We ran DFT-r2SCAN on NiBi₂ (space group C2/m, No. 12) and found that its root mean square Fermi velocity is 5.78 10⁵ m/s and its intermediate-to-minimum plasma frequency ratio is 1.2.